compound, space group, method, result
I2Lu2Pb, R-3m, r2SCAN+D3(BJ), mean atomic volume 34 Å3/atom
AuCa4Zn, P4/mmm, GGA-PBEsol, formation enthalpy -0.3 eV per atom